Computed values

Task: estimate the r2SCAN meta-GGA result for MgPd$_{7}$Pt$_{4}$ in P$\bar{1}$, triclinic.
Answer: DOS(E$_{F}$) (with SOC) 1.38 per eV per atom

Q: What does r2SCAN meta-GGA give for CePt$_{5}$ in P6/mmm, hexagonal?
A: The DOS(E$_{F}$) (with SOC) is 0.93 per eV per atom.

Task: estimate the r2SCAN meta-GGA result for CaPt in P63/mmc.
Answer: DOS(E$_{F}$) (with SOC) 0.34 per eV per atom and atomization energy per atom with SOC 4.53 eV atom⁻¹

Q: What does r2SCAN meta-GGA give for MgPtRhSc in F$\bar{4}$3m, cubic?
A: The DOS(E$_{F}$) (with SOC) is 0.27 per eV per atom and the atomization energy per atom with SOC is 5.03 eV atom⁻¹.

Task: estimate the r2SCAN meta-GGA result for Bi$_{4}$CaPd$_{6}$ in P$\bar{6}$m2, hexagonal.
Answer: DOS(E$_{F}$) (with SOC) 0.48 per eV per atom

Q: What does r2SCAN meta-GGA give for GeMg$_{2}$Pt$_{9}$ in P4/mmm, tetragonal?
A: The DOS(E$_{F}$) (with SOC) is 0.75 per eV per atom.

Q: What does r2SCAN meta-GGA give for CoHfPt$_{2}$ in I4/mmm, tetragonal?
A: The DOS(E$_{F}$) (with SOC) is 0.43 per eV per atom and the atomization energy per atom with SOC is 6.07 eV atom⁻¹.

Q: What does r2SCAN meta-GGA give for LaPdPt2Ga2 in Cmmm?
A: The DOS(E$_{F}$) (with SOC) is 0.39 per eV per atom.